First-principles data

We ran GGA-PBEsol on the yttrium manganese tin silicide YMn2SnSi [No. 107] (remark: not the ground state) and found that its DOS near EF (about ±0.2 eV) is 0.574 states/eV per atom, its spin polarization near EF is -19.80 %, its maximum spin magnetic moment on a single atom is 2.118 μ_B, its magnetocrystalline anisotropy energy (positive for an easy axis) is 0.198 meV per atom, its volumetric magnetocrystalline anisotropy Kmc (positive for easy axis, negative for easy plane) is 1.824 MJ/m³ and its atomic orbital magnetic moment (most magnetic element) is 0.022 μ_B.